Computed values

ZnCdSn₂Sb₄ [#82] was studied in r²SCAN, where its calculated band gap equals 0.00 eV.

Within HSE06, Li substituting for Zn (next to 6 La and 3 Mg) in MgLaZn [P31m] (1 in 9) is found to have a D(E) averaged from about 0.4 eV below to about 0.4 eV above EF of 0.726 states/eV per atom.